Calculated properties

rock-salt InAs (Fm-3m)
functional: DFT-r2SCAN
density: 6.86 g/cm³
energy above competing phases: 241 meV/atom
cohesive energy: 2.78 eV/atom
states at Fermi level: 0.58 per eV per atom
experimental value: InAs (cubic, F-43m): density = 5.667 g/cm³ (300 K); InAs (zinc blende, F-43m): cohesive energy = 549 kJ/mol

L12 NbAl3
functional: DFT-r2SCAN
density: 4.60 g/cm³
energy above competing phases: 166 meV/atom
cohesive energy: 4.62 eV/atom
states at Fermi level: 0.50 per eV per atom
experimental value: NbAl3 (I4/mmm): density = 4.5 g/cm³

Mg5Rh6Ge (Immm)
functional: DFT-r2SCAN
density: 7.78 g/cm³
energy above competing phases: -10 meV/atom
cohesive energy: 4.34 eV/atom
states at Fermi level: 0.36 per eV per atom

TaRh6In5 (Cmmm)
functional: DFT (LDA)
density: 12.07 g/cm³
energy above competing phases: 10 meV/atom
states at Fermi level: 0.35 per eV per atom

Sr5Nb4O15 (P-3m1)
functional: DFT-r2SCAN
density: 5.45 g/cm³
energy above competing phases: 15 meV/atom
cohesive energy: 6.42 eV/atom
experimental value: Sr5Nb4O15 (phase not stated): density = 5.49 g/cm³ (from XRD lattice parameters)

SrNiSi3 (I4mm)
functional: DFT-r2SCAN
density: 4.50 g/cm³
energy above competing phases: 15 meV/atom
cohesive energy: 4.54 eV/atom
states at Fermi level: 0.31 per eV per atom

Ti2VC3 (Immm)
functional: DFT-r2SCAN
density: 5.22 g/cm³
energy above competing phases: 22 meV/atom
cohesive energy: 6.98 eV/atom
states at Fermi level: 0.34 per eV per atom

BiAs2S4 (P1)
functional: r²SCAN+rVV10
density: 4.69 g/cm³
energy above competing phases: 90 meV/atom
cohesive energy: 3.18 eV/atom

HfTiO4 (P2/c), spin-restricted
functional: r²SCAN+U
density: 7.23 g/cm³
experimental value: HfTiO4 (Pbcn): density = 7.21 g/cm³

As2Te2Se (R-3m)
functional: rev-vdW-DF2
density: 6.03 g/cm³
energy above competing phases: -15 meV/atom

K2LiInAs2 (Cmce)
functional: DFT-r2SCAN
density: 3.61 g/cm³
energy above competing phases: -73 meV/atom
cohesive energy: 2.63 eV/atom

Ca3Ni6RuB2 (R-3m)
functional: DFT-r2SCAN
density: 6.11 g/cm³
energy above competing phases: 42 meV/atom
cohesive energy: 4.66 eV/atom
states at Fermi level: 0.73 per eV per atom

ThSbSe (P4/nmm)
functional: r²SCAN+rVV10
density: 8.98 g/cm³
cohesive energy: 5.38 eV/atom
states at Fermi level: 0.43 per eV per atom

1T-TiS2
functional: vdW-DF3-opt2
density: 3.34 g/cm³
energy above competing phases: -17 meV/atom
states at Fermi level: 0.15 per eV per atom
experimental value: density = 3.22 g/cm³ (hexagonal)

Zn5Te4Se (Imm2)
functional: r²SCAN+rVV10
density: 5.66 g/cm³
energy above competing phases: 11 meV/atom
cohesive energy: 2.69 eV/atom

Ag6CrCl12 (R-3)
functional: DFT-r2SCAN
density: 4.21 g/cm³
energy above competing phases: 26 meV/atom
cohesive energy: 2.66 eV/atom
states at Fermi level: 0.38 per eV per atom

MoNi8 (I4/mmm)
functional: DFT-PBEsol
density: 9.64 g/cm³
energy above competing phases: -5 meV/atom
states at Fermi level: 1.19 per eV per atom

Ba2Mn2Bi2O (P6_3/mmc)
functional: r²SCAN+rVV10
density: 6.85 g/cm³
energy above competing phases: -39 meV/atom
cohesive energy: 4.03 eV/atom

NiInCr4Se8 (F-43m)
functional: DFT-r2SCAN
density: 5.66 g/cm³
energy above competing phases: -8 meV/atom
cohesive energy: 3.70 eV/atom

AgF (Pm-3m)
functional: DFT-r2SCAN
density: 7.97 g/cm³
energy above competing phases: 15 meV/atom
states at Fermi level: 0.03 per eV per atom
experimental value: AgF (Fm-3m): density = 7.076 g/cm³ (293 K)

InAs4Te7 (P-3m1)
functional: r²SCAN+rVV10
density: 6.39 g/cm³
energy above competing phases: 53 meV/atom
cohesive energy: 2.74 eV/atom
states at Fermi level: 0.26 per eV per atom

Ca4RhIn (C2/c)
functional: DFT-r2SCAN
density: 3.52 g/cm³
energy above competing phases: -3 meV/atom
cohesive energy: 3.12 eV/atom
states at Fermi level: 0.41 per eV per atom

Rh2ZnH2 (I4/mmm)
functional: DFT-r2SCAN
density: 9.69 g/cm³
energy above competing phases: 5 meV/atom
cohesive energy: 3.58 eV/atom
states at Fermi level: 0.38 per eV per atom

Hf4TiC5 (I4/m)
functional: DFT-r2SCAN
density: 11.31 g/cm³
energy above competing phases: 34 meV/atom
cohesive energy: 7.85 eV/atom
states at Fermi level: 0.12 per eV per atom